Calculated properties

InAlAsSb [P3m1], (11-20) surface, 8.6 Å film | WC | electron affinity 3.73 eV